Computed values

Calculations on a Hf atom (in HfI2; bonded to 2 I, and to 3 O of the surface) of the adsorbed product of the step O-H* + O-HfI3* → (O)2HfI2* + HI (earlier: HfI4 binds at O-H and loses I as HI) on hydroxylated (-111) surface of monoclinic HfO2 with 2.3 terminal and 2.3 bridging OH groups per nm² (surface coverage 0.76 nm⁻²) with HSE06 ΔSCF on r²SCAN+rVV10 geometries (remark: its lab check passed, but had no case like this; the product may have lower forms; less sure for a transition metal in a compound) yield a ΔBE(Hf 4f7/2) vs. the substrate peak of -0.24 eV.

Calculations on an O vacancy with two H inside, in amorphous InZnO (cation ratio In:Zn = 2:1) (average over sites) with HISS + transition-state theory with r²SCAN prefactors (remark: a learned potential made the glass; not checked against measurements; in r2SCAN it would probably ionise first at some sites) yield a log10(k/s⁻¹) of the lowest-barrier metal-to-metal H hop at 100 °C, q = 0 of -0.4, a log10(k/s⁻¹) of the lowest-barrier metal-to-metal H hop at 250 °C, q = 0 of 3.5 and a log10(k/s⁻¹) of the lowest-barrier metal-to-metal H hop at 400 °C, q = 0 of 5.6.

With ωB97X-D3(BJ), we obtain for the gas-phase formation of InH(CH3)2 and Al(CH3)3 from In(CH3)3 and AlH(CH3)2 via ligand exchange a r(In–H) for the bond formed in the first product of 1.74 Å, an In-H Mayer BO (bond formed, product 1) of 0.93, a charge on In in the first product from Hirshfeld population analysis of 0.55 e, a r(Al–C) for the bond formed in the second product of 1.96 Å, a Mayer bond order (MBO) of the newly formed Al–C bond in the second product of 1.05 and a Hirshfeld atomic charge of Al in the second reaction product of 0.59 e.

Calculations on a perovskite cell of 8 BaTiO3 units with 3 of its titanium atoms replaced by tin (single quasi-random supercell, zero stress) with HSE06 on r²SCAN+rVV10 geometries (remark: not checked against measurements) yield a relative energy ΔE referenced to 0.625 perovskite BaTiO3 and 0.375 perovskite BaSnO3 of -1.4 meV per formula unit.

Calculations on gaseous n-C3F7OCF=CF2 (name: perfluoro(propyl vinyl ether)) with ωB97M-V without VV10//ωB97X-D3(BJ) yield an electric dipole moment of 0.61 D and a mean static electronic polarizability ⟨α⟩ of 11.1 Å³.

With HSE06 + transition-state theory with r²SCAN prefactors, we obtain for oxygen vacancy in amorphous In–Ga–O (In:Ga = 3:1) (remark: a learned potential made the glass; not checked against measurements) a σ(E_a) of the defect diffusivity across samples, q = +2, T = 100–400 °C of 0.21 eV.

With r²SCAN-D4//ωB97X-D3(BJ), we obtain for the formation of AlCl2 and SiH3Cl from AlCl3 and SiH3 via gas-phase abstraction a ΔH of reaction at 298 K of 30.6 kJ mol⁻¹.

Calculations on SiBrI3(ads) on Si-terminated TiSi2(111), C54 phase with rev-vdW-DF2 (remark: this method missed its lab check) yield a ΔE_ads (negative for stable adsorption) of -0.76 eV and an E_f (vs. HBr(g), SiH4(g), HI(g), H2(g)) of -3.50 eV.

Calculations on a nearest-neighbor O(i)–H(i) pair in silicon-I (charge +1, atom: O with 2 Si at 1.61 to 1.66 Å, part of the defect) with r²SCAN ΔSCF (remark: such values missed their lab check; one k-point can split like atoms by about 0.3 eV) yield an O 1s core-level shift with respect to the oxygen interstitial in the 0 charge state of 0.78 eV, an initial-state term of ΔE_B(O 1s) (reference: interstitial O, defect charge 0) of 0.83 eV and a final-state contribution to the O 1s core-level shift relative to interstitial O in charge state 0 of -0.05 eV.

Calculations on an O atom (bonded to 3 Al at 1.76 to 1.79 Å; 1.4 Å into the amorphous Al2O3 from the interface) in a stack of amorphous In3GaZn2O8 with an amorphous Al2O3 overlayer with HSE06 ΔSCF (remark: atoms' shifts narrowly missed their lab check; one small model of the interface; includes this model's interface dipole) yield a ΔE_B(O 1s) referenced to the average line position inside the a-In3GaZn2O8 layer of 1.61 eV.

With PBE0-D4//rev-vdW-DF2, we obtain for solid C5H10Ge (SMILES C#[C][Ge]([CH3])([CH3])[CH3]) (molecular crystal, space group P21, 6 formula units per primitive cell, hypothetical packing copied from the Si analogue) (remark: the same calculation in rev-vdW-DF2 missed its lab check on differences between like compounds) a static energy of sublimation ΔE_sub, phonons and molecular vibrations excluded of 54.5 kJ mol⁻¹, an enthalpy of sublimation at 298 K, estimated as the static sublimation energy minus 2RT of 49.5 kJ mol⁻¹ and a change in D4 dispersion energy on sublimation (static, gas minus crystal) of 53.8 kJ mol⁻¹.

Calculations on a Zn atom (bonded to 4 O; 3.24 Å from the defect) at interstitial H (charge +1; as a hydroxyl; nearest metals Zn at 2.3 Å, Zn at 2.5 Å, Zn at 2.5 Å, In at 2.6 Å and In at 2.7 Å) in In-Ga-Zn oxide (amorphous, 3:1:2 metal atomic ratio) with LAK on r²SCAN geometries (remark: such values missed their lab check; a learned potential made the glass) yield a ⁶⁷Zn quadrupole coupling C_Q (eQV_zz/h) of -15.2 MHz.

With r²SCAN, we obtain for an N-terminated rock-salt TiN(111) barrier layer of 11 atomic planes between fcc Rh(111) leads (written from the bottom layer up, lattice-matched with 9:7:9 surface cells, strains up to 1.2%, close-packed rows misoriented by 19° at the lower interface and 19° at the upper, upper lead a twin of the lower) (remark: an idealized interface) a bottom Rh net Bader charge per unit interface area of 3.1 e/nm², an electrons lost per unit area by the TiN (Bader analysis, negative if gained) of -6.1 e/nm² and a Bader charge per area on the upper Rh (positive = electron loss) of 3.1 e/nm².

Calculations on the band of the rock of CH2 bonded to C and N (mixed with the rock of CH3 bonded to C; the lower in wavenumber of 2 such; one mode per cell) at the reacting site after the step N-H* + Hf(NEtMe)4 → N-Hf(NEtMe)3* + HNEtMe on NH2-terminated α-cristobalite SiO2(101) (4.9 NH2/nm²) (lateral cell size 1.6 nm²) with PBEsol (remark: not checked against measurements; one of several forms of this termination; the product may have lower forms) yield an integrated IR absorption intensity per cell, polarised along the surface normal of 0.0 km/mol.

With r²SCAN, we obtain for vacancy-assisted iron migration in Ir (iridium) (Fm-3m) (substitutional on the Ir site, paired with V_Ir) a net atomic charge of Fe from Bader analysis, lowest-energy state of 0.86 e, a local magnetic moment on Fe in the most stable configuration of 3.15 Bohr magnetons, a ground-state relaxation volume of -6.7 Å³ and a nearest iron-iridium separation in the lowest-energy state of 2.70 Å.

Calculations on the gas-phase oxidative addition MoCp2 + CH3OH → MoH(CH3O)Cp2 with r²SCAN-D4//ωB97X-D3(BJ) (remark: the same calculation in ωB97M-V missed its lab check on activation energies) yield a 298 K activation enthalpy for the singlet channel measured from the separated-reactant asymptote of 24.5 kJ mol⁻¹.

With HSE06 on r²SCAN geometries, we obtain for an O atom (bonded to 1 In and 2 Zn; 3.63 Å from the defect) at an O vacancy holding one H (charge -1; as H on metal; the missing O was bonded to 4 In; nearest metals In at 1.7 Å, In at 2.2 Å, In at 2.3 Å, In at 2.6 Å and In at 3.7 Å) in In-Ga-Zn oxide (amorphous, 5:1:6 metal atomic ratio) (remark: such values missed their lab check; a learned potential made the glass; it may ionize in a larger cell; metals trap two of the electrons, and in HSE06 such forms are almost never as stable as charge +1) a C_Q (e²qQ/h) of ¹⁷O of 3.06 MHz.

Calculations on gaseous PO2F (name: fluorodioxophosphorus) with binary-encounter-Bethe (BEB) theory on Hartree-Fock orbitals with an ωB97M-V threshold (remark: not checked against measurements) yield a total electron impact ionisation cross-section at 200 eV of 5.09 Å², a total electron impact ionisation cross-section at 500 eV of 3.27 Å² and a total electron impact ionisation cross-section at 1000 eV of 2.06 Å².

Calculations on an O atom (bonded to 1 In, 1 Ga and 2 Zn; 3.55 Å from the defect) at interstitial H (charge -1; as a hydroxyl; nearest metals Zn at 2.3 Å, Zn at 2.5 Å, Zn at 2.6 Å, In at 2.9 Å and Zn at 2.9 Å) in In-Ga-Zn oxide (amorphous, 1:1:2 metal atomic ratio) with r²SCAN (remark: not checked against measurements; a learned potential made the glass; it may ionize in a larger cell; metals trap two of the electrons, and in HSE06 such forms are almost never as stable as charge +1; includes a lasting rearrangement of the glass; without the cell's charged background, about 0.2 eV higher per unit of positive charge; with the core hole its sign may differ) yield an initial-state O 1s core-level shift (CLS) from the mean O binding energy in the defect-free film of -0.37 eV and an O 1s BE shift (initial state only, same atom, defective minus pristine) of -0.10 eV.

Calculations on the Cr(Ga) defect in zinc blende gallium arsenide (net spin moment: 2 μB for charge +1, 3 μB for charge 0) with HISS (remark: may be a broken-symmetry spin state) yield a mass-weighted displacement ΔQ between charge states +1 and 0 of 2.52 amu^½ Å and a maximum atomic displacement between charge states +1 and 0 of 0.13 Å.

Calculations on cyclo[CH2CH2CH2CH2CHCH]* → cyclo[CH2CH2CH2CHCHCH]* + H* on Si-terminated tetragonal WSi2(112) with optB88-vdW//rev-vdW-DF2 (remark: the same calculation in rev-vdW-DF2 missed its lab check) yield an activation energy from the adsorbed reactant of 0.64 eV and a transition-state energy relative to the gas-phase reactant of -0.73 eV.

With PBE0-D3(BJ)//ωB97X-D3(BJ), we obtain for the gas-phase dissociative electron attachment e⁻ + TaCl4(OtBu) → TaCl4 + OtBu⁻ (remark: not checked against measurements) a thermodynamic threshold (T = 0 K) of 2.51 eV.

With r²SCAN with HSE06 band edges, we obtain for interstitial Al in zinc-blende BP (F-43m) (with the pure elements as reservoirs) (remark: a lower state may be missing; an unsure finite-size correction; not checked against measurements) a formation energy ΔE_f with the Fermi level at the center of the bandgap of 6.92 eV and a stable charge state q at midgap E_F of 2 e.

With HSE06 (partly with r²SCAN force constants) + T-matrix, we obtain for the Cu(i) defect in 4H-silicon carbide (4H structure, net charge +1) (remark: not checked against measurements; the defect's scattering is probably a little low; a weak resonance can come from the cell's size; from a small supercell, whose images affect the defect strongly) a resonance frequency for phonon scattering of 4.9 THz.